r²SCAN, from the Fermi surface run on ScYGe2 in Amm2 finished: average plasma frequency ωp = 3.83 eV
r²SCAN, from the Fermi surface run on Sn5Zn2Ru4Y3 in Immm finished: average plasma frequency ωp = 3.32 eV
r²SCAN, from the Fermi surface run on VTc in Pm-3m finished: average plasma frequency ωp = 5.44 eV
r²SCAN, from the Fermi surface run on Sn7Rh4 in I4mm finished: average plasma frequency ωp = 3.79 eV